Crystal; System; Functional; Remark; Result
gas-phase reaction [Y(OMe)3]2 → 2 Y(OMe)3; -; a collision-limit estimate on PBE0-D3(BJ); not checked against measurements; "upper limit of log10 k∞ (k∞ in s⁻¹) at 200 °C -7.3; upper limit of log10 k∞ (k∞ in s⁻¹) at 300 °C -2.6; upper limit of log10 k∞ (k∞ in s⁻¹) at 400 °C 0.8"
gas-phase reaction InMe2(CF3) → InMe(CF3) + Me; -; a collision-limit estimate on ωB97M(2)//PBE0-D3(BJ); not checked against measurements; "upper limit of log10 k∞ (k∞ in s⁻¹) at 200 °C -12.1; upper limit of log10 k∞ (k∞ in s⁻¹) at 300 °C -6.8; upper limit of log10 k∞ (k∞ in s⁻¹) at 400 °C -3.1"
gas-phase reaction Rh(Me-amd)(C2H4)2 → Rh(Me-amd)(C2H4) + C2H4; Me-amd: N,N'-dimethylacetamidinato; a collision-limit estimate on CCSD(T)//PBE0-D3(BJ); not checked against measurements; upper limit of log10 k∞ (k∞ in s⁻¹) at 200 °C 0.4
gas-phase reaction Ta(SiCl3)Cl4 → TaCl4 + SiCl3; -; a collision-limit estimate on ωB97M-V//PBE0-D3(BJ); not checked against measurements; upper limit of log10 k∞ (k∞ in s⁻¹) at 200 °C -0.4
gas-phase reaction TaCpCl4 → TaCpCl3 + Cl; -; a collision-limit estimate on CCSD(T)//PBE0-D3(BJ); not checked against measurements; "upper limit of log10 k∞ (k∞ in s⁻¹) at 200 °C -18.3; upper limit of log10 k∞ (k∞ in s⁻¹) at 300 °C -12.1; upper limit of log10 k∞ (k∞ in s⁻¹) at 400 °C -7.8"